ZnTe (zinc telluride) (F-43m), cobalt substitutional on zinc (Co_Zn), chemical potentials referenced to the elemental phases by r2SCAN+rVV10 with HSE06 band edges (remark: not checked against measurements) -> defect formation enthalpy with the Fermi energy at midgap 1.14 eV, ground-state defect charge for E_F − E_V = E_g/2 0.00 e